beta-trisilicon tetranitride (#176), Hᵢ–Hᵢ pair, charge -1, spin 1/2, about Cs symmetry, nucleus: N with 3 Si at 1.70 to 1.74 Å, 1.74 Å from the atom with the most spin by HSE06 (remark: this charge is never the stable one) => a_iso(¹⁴N) 63.9 MHz, b(¹⁴N) in A∥ = a + 2b 3.07 MHz, CQ(¹⁴N) -1.86 MHz, EFG asymmetry (Vxx − Vyy)/Vzz 0.15, atomic spin population (Voronoi partitioning) 0.089 electrons, site-projected net spin of s character (PAW sphere) 0.019 electrons
hexagonal gallium(III) nitride, B_Ga–Vac_Ga pair, charge 0, spin 3/2, about C1 symmetry, nucleus: N with 1 B at 1.60 Å and 2 Ga at 1.99 to 2.00 Å, with the most spin by HSE06 => a_iso(¹⁴N) 12.0 MHz, b(¹⁴N) in A∥ = a + 2b 12.9 MHz, CQ(¹⁴N) 3.68 MHz, EFG asymmetry (Vxx − Vyy)/Vzz 0.33, atomic spin population (Voronoi partitioning) 0.834 electrons, site-projected net spin of s character (PAW sphere) 0.023 electrons
disilicon dinitride oxide (#36), O_N–Vac_N pair, charge -1, spin 1/2, about C1 symmetry, nucleus: N with 3 Si at 1.69 to 1.88 Å, 1.88 Å from the atom with the most spin by HSE06 => a_iso(¹⁴N) 62.5 MHz, b(¹⁴N) in A∥ = a + 2b 2.62 MHz, CQ(¹⁴N) -2.08 MHz, EFG asymmetry (Vxx − Vyy)/Vzz 0.45, atomic spin population (Voronoi partitioning) 0.075 electrons, site-projected net spin of s character (PAW sphere) 0.020 electrons
wurtzite aluminium nitride, B_Al–Vac_Al pair, charge 0, spin 3/2, about C1 symmetry, nucleus: N with 3 Al at 1.86 to 1.88 Å, 3.51 Å from the atom with the most spin by r2SCAN on HSE06 geometries (remark: in a test radical the isotropic part was over 25% off the all-electron value) => a_iso(¹⁴N) 16.4 MHz, b(¹⁴N) in A∥ = a + 2b 10.7 MHz